Calculated properties

Formula	Symmetry	Theory	Remark	Result	expt.
AuCu3-type GdSn3	-	r²SCAN	not the ground state	c44 29.23 GPa; largest local spin magnetic moment μ_spin 6.775 μB; Poisson's ratio (Hill) 0.377; longitudinal wave speed c_L in a polycrystal 3.227 km/s; polycrystalline shear wave velocity 1.435 km/s; Θ_D (elastic) 162.7 K	-
fcc Ti	-	r²SCAN	-	c44 67.08 GPa; Poisson's ratio (Hill) 0.341; longitudinal wave speed c_L in a polycrystal 6.006 km/s; polycrystalline shear wave velocity 2.949 km/s; Θ_D (elastic) 380.7 K	Ti (P63/mmc): longitudinal speed of sound 6130 m/s (293 K), transverse speed of sound 3182 m/s (293 K); Ti (hcp, P63/mmc): Poisson's ratio 0.34; Ti (phase not stated): Debye temperature 420 K (low temperature limit)
YIn3Ge4O14	R-3m	MACE-MPA-0 (machine-learned potential)	-	c44 96.60 GPa; Poisson's ratio (Hill) 0.301; longitudinal wave speed c_L in a polycrystal 6.862 km/s; polycrystalline shear wave velocity 3.661 km/s; Θ_D (elastic) 545.9 K	-
MoPd7	I4/mmm, tetragonal	MEAM (force field)	-	c44 82.20 GPa; Poisson's ratio (Hill) 0.378; longitudinal wave speed c_L in a polycrystal 4.888 km/s; polycrystalline shear wave velocity 2.168 km/s; Θ_D (elastic) 296.9 K	-